Computed values

A surface Ta atom (bonded to 10 Ta, and to O of the adsorbate; 0.2 Å above the adsorbate-free surface's top heavy atom; one of 2 alike) beside intact adsorbed acetylacetone (enol) on Ta(110) (clean surface) (coverage = 0.81/nm2) was studied in r²SCAN on r²SCAN+rVV10 geometries, where its Bader charge on Ta in the ground state equals 0.23 e and its net Bader charge of the core-ionized tantalum atom, core-hole charge included equals -0.46 e.